First-principles data

cubic BP, F_P, charge -1, 1 unpaired electron, F relaxed off the site / PBEsol (remark: from a small supercell, whose images affect the defect strongly) / minimum fluorine–boron separation within the combined coordination environment of F and its starting site 1.44 Å / F–B bond-stretching force constant (closest B atom among the neighbours of F and of its original site) 15.8 eV/Å² / distance r(F–B) for the 2nd to 3rd nearest of the B atoms adjacent to F or to its site before relaxation 2.42 Å / spring constant for stretching between fluorine and each of the 2nd through 3rd closest boron atoms adjacent to it or to its initial position 0.0 eV/Å² / 4th shortest F···B contact distance among B atoms adjacent to F or to its initial position 2.51 Å / F–B bond-stretching force constant (4th closest B atom among the neighbours of F and of its original site) 1.5 eV/Å²
Si(111), with one H on each top Si atom, after 7.8 exchanges per nm² of H for Cl, one impact of a neutral 25 eV Ar atom, incident along the normal, on a line that passes 1.72 Å from Cl 2.1 Å above the top and 1.72 Å from Si at the top, slab at 0 K, depths below the host's highest atom, negative above it / r2SCAN molecular dynamics (remark: one trajectory, not a mean) / net potential-energy increase ΔEp after 1.2 fs -0.02 eV / net potential-energy increase ΔEp after 7.1 fs 0.04 eV / net potential-energy increase ΔEp after 13 fs 0.61 eV / net potential-energy increase ΔEp after 19.1 fs 2.86 eV / net potential-energy increase ΔEp after 24.3 fs 5.52 eV / net potential-energy increase ΔEp after 25.7 fs 5.93 eV